Calculations on F-43m ThNiSn(110) on Pnma Sb2S3(100) with r2SCAN+rVV10 with HSE06 band edges yield a valence offset (film less substrate) of 1.24 eV and a conduction offset (film less substrate) of -0.31 eV. Calculations on TiS3(001) on top of CuBr(110) with r2SCAN+rVV10 with HSE06 band edges yield a valence offset (film less substrate) of 0.09 eV and a conduction offset (film less substrate) of -1.02 eV. With r2SCAN+rVV10 with HSE06 band edges, we obtain for R-3c GaBO3(10-14) on I4/mmm Sr4P2O(001) a valence offset (film less substrate) of -5.09 eV and a conduction offset (film less substrate) of -0.69 eV. Calculations on Fm-3m SrO(100) on Fd-3m C(100) with r2SCAN+rVV10 with HSE06 band edges yield a valence offset (film less substrate) of 0.64 eV and a conduction offset (film less substrate) of 0.11 eV. With r2SCAN+rVV10 with HSE06 band edges, we obtain for P21/c Ca3WO6(10-1) on P31c Ge3N4(10-10) a valence offset (film less substrate) of -2.18 eV and a conduction offset (film less substrate) of -1.38 eV. With r2SCAN+rVV10 with HSE06 band edges, we obtain for ScAl3N4(010) [wurtzite (11-20)] on top of Ta3N5(110) a valence offset (film less substrate) of -0.37 eV and a conduction offset (film less substrate) of 2.44 eV. With r2SCAN+rVV10 with HSE06 band edges, we obtain for KLaS2(0001) on top of Ge2Sb2Te5(0001) a valence offset (film less substrate) of 0.11 eV and a conduction offset (film less substrate) of 3.23 eV. With r2SCAN+rVV10 with HSE06 band edges, we obtain for Ge2Sb2Te5(0001) on top of YVO4(100) a valence offset (film less substrate) of 3.87 eV and a conduction offset (film less substrate) of -0.25 eV. Calculations on ZnSe(110) on top of AlInAs2(100) [zincblende (110)] with r2SCAN+rVV10 with dielectric-dependent hybrid r2SCAN band edges (remark: not checked against measurements) yield a valence offset (film less substrate) of -1.04 eV and a conduction offset (film less substrate) of 0.12 eV. Calculations on BaTe(100) on top of Bi4Si3O12(100) with r2SCAN+rVV10 with HSE06 band edges yield a valence offset (film less substrate) of 2.43 eV. Calculations on triclinic HfZrO4(001) [baddeleyite (001)] on top of cubic ZnS(100) with r2SCAN+rVV10 with HSE06 band edges yield a valence offset (film less substrate) of -2.21 eV and a conduction offset (film less substrate) of -0.25 eV. With HSE06, we obtain for ZnTe(110) on top of InGaAs2(100) [zincblende (110)], fit 3 (remark: this method missed its lab check) a valence offset (film less substrate) of -0.23 eV and a conduction offset (film less substrate) of 1.22 eV. With r2SCAN+rVV10 with HSE06 band edges, we obtain for Se(10-10) on top of CaSnF6(01-12) a valence offset (film less substrate) of 5.60 eV and a conduction offset (film less substrate) of -0.79 eV. Calculations on F-43m GaSb(100) on F-43m ZnTe(100), fit 2 with HSE06 yield a valence offset (film less substrate) of 0.51 eV. Experimentally, the interface of GaSb with ZnTe has a valence band offset of 0.34 eV (GaSb's edge is the higher, (110) face, crystalline ZnTe on GaSb(110), photoemission). With r2SCAN+rVV10 with HSE06 band edges, we obtain for Sr2ZnN2(001) on top of Si3Ge(110) [diamond structure (100)] a valence offset (film less substrate) of -0.83 eV and a conduction offset (film less substrate) of -0.03 eV. Calculations on Zn3P2(001) on top of InGaP2(001) [zincblende (100)] with r2SCAN+rVV10 with HSE06 band edges yield a valence offset (film less substrate) of 0.65 eV and a conduction offset (film less substrate) of 0.04 eV. With r2SCAN+rVV10 with HSE06 band edges, we obtain for LaYO3(001) on top of CuAlSe2(101) a valence offset (film less substrate) of -2.01 eV and a conduction offset (film less substrate) of 2.04 eV. With r2SCAN+rVV10 with HSE06 band edges, we obtain for Rb2S3(100) on top of Cu2O(110) a valence offset (film less substrate) of -0.14 eV and a conduction offset (film less substrate) of 0.31 eV. Calculations on MgSc2S4(110) on top of ferroelectric orthorhombic ZrO2(110) with r2SCAN+rVV10 with HSE06 band edges yield a valence offset (film less substrate) of 2.33 eV and a conduction offset (film less substrate) of -0.56 eV. With r2SCAN+rVV10 with HSE06 band edges, we obtain for I-42d AgInS2(101) on I-42d ZnSnP2(101), fit 2 (remark: this method missed its lab check) a valence offset (film less substrate) of -0.32 eV and a conduction offset (film less substrate) of -0.58 eV. With r2SCAN+rVV10, we obtain for cubic CdS(110) on top of GaAs(110) a valence offset (film less substrate) of -1.23 eV. Calculations on cubic GeTe(110) on top of Ga7Te10(01-12) with r2SCAN+rVV10 with HSE06 band edges yield a valence offset (film less substrate) of 0.65 eV and a conduction offset (film less substrate) of -0.56 eV. Calculations on HgCdTe2(112) [zincblende (110)] on top of AgInTe2(110), fit 3 with r2SCAN+rVV10 (remark: not checked against measurements) yield a valence offset (film less substrate) of -0.09 eV and a conduction offset (film less substrate) of -0.43 eV. Calculations on BaO2(001) on top of CaPtF6(11-20) with r2SCAN+rVV10 with HSE06 band edges yield a valence offset (film less substrate) of 2.62 eV and a conduction offset (film less substrate) of 1.84 eV.